Calculated properties

Crystal & Method & Smallest bond length between Si of the adsorbate and Hf of the surface [Å] & Smallest bond length between H of the adsorbate and Hf of the surface [Å] & Smallest bond length between Br of the adsorbate and Hf of the surface [Å] & max. Si-H bond length (adsorbate) [Å] & Si–Br bond distance in the adsorbate [Å] \\
\hline
SiH$_{2}$Br/HfSi(210) adsorption system (Si-terminated surface, crystal axes chosen so that b < c < a) & rev-vdW-DF2 & 2.61 & 2.11 & 2.78 & 1.61 & 2.56 \\